Computed values

Within DFT (PBEsol), in-plane migration of the substitutional Mg plus Ru-site vacancy pair along the Σ3 (111)[1-10] symmetric tilt boundary of RuAl with the CsCl structure (remark: not checked against measurements) is found to have a segregation energy of the defect from the RuAl lattice interior (negative = trapped at the boundary) of -1.35 eV.